Computed values

Within r2SCAN+rVV10, a top La atom (originally bonded to 8 Cl) carrying 1 CF3COO (the surface has 1 Cl fewer) on LaCl3 (10-10) (1.96 nm² surface cell) is found to have a q_Bader(La) of 2.18 e, a sum of the Bader charges of the ligands of -0.76 e, an outward shift of the La atom of 0.01 angstrom, a shortest La-surface bond distance, d_min of 2.89 angstrom and a number of bonds anchoring the lanthanum atom to the surface that remain of 7. Within r2SCAN+rVV10, a top La atom (originally bonded to 9 F) carrying 3 dmae (the surface has 3 F fewer; dmae = 2-dimethylaminoethoxide) on LaF3(0001) (1.33 nm² cell) (remark: a state may be metastable; crowded by its periodic images) is found to have a q_Bader(La) of 2.35 e, a sum of the Bader charges of the ligands of -2.11 e, an outward shift of the La atom of 0.02 angstrom, a shortest La-surface bond distance, d_min of 2.41 angstrom and a number of bonds anchoring the lanthanum atom to the surface that remain of 7. Within DFT-r2SCAN, La on In's site in InAlP2 (space group P-4m2) is found to have a QTAIM charge of the La atom with the defect in the 0 charge state of 1.71 e.